DFT-LDA run on monoclinic LuScCl4Br2 (space group C2) finished: energy relative to the composition-weighted average of ScCl2Br and LuCl2Br in their C2/m forms = 1.618 meV per atom